HISS gives Ga3In3SSe5 in Cm a calculated band gap Eg of 1.9 eV.

GGA-PBEsol gives the (110) surface of Mo4VTa5 in P4/mmm (4.5 Å thick film) a calculated band gap Eg of 0.0 eV.

HSE12s+SOC predicts that the (110) surface of W2TaTi in F-43m (11.2 Å thick film) has a calculated band gap Eg of 0.0 eV.

r²SCAN predicts that Au6SrSi in R-3m has a calculated band gap Eg of 0.0 eV.